Simulation summary

- β-N4Si3, titanium on the silicon site paired with a nitrogen monovacancy, +1 charge state, on the 3-fold coordinated N site (N–Si = 1.73 Å): r²SCAN (remark: the vacancy's electrons may be shared out unevenly) Bader charge of one Si atom 2.2 Å from the defect center 2.30 e, Bader charge of one N atom 2.2 Å from the defect center -2.01 e, Bader charge of one Si atom 2.3 Å from the defect center 2.35 e, 2-atom average of the N net atomic charge (Bader) at 2.3 Å from the defect center -2.00 e, Bader charge of one N atom 2.6 Å from the defect center -2.27 e, 2-atom average of the N net atomic charge (Bader) at 2.9 Å from the defect center -2.30 e
- quartz (O2Si) (space group P3_221, no. 154), carbon on the oxygen site paired with interstitial copper, defect charge of -1: r²SCAN Bader charge of one Si atom 3.4 Å from the defect center 3.14 e, Bader charge of one Si atom 3.6 Å from the defect center 3.14 e, Bader charge of one O atom 3.8 Å from the defect center -1.65 e, 2-atom average of the O net atomic charge (Bader) at 4.2 Å from the defect center -1.64 e, Bader charge of one Si atom 4.3 Å from the defect center 3.23 e, Bader charge of one O atom 4.6 Å from the defect center -1.64 e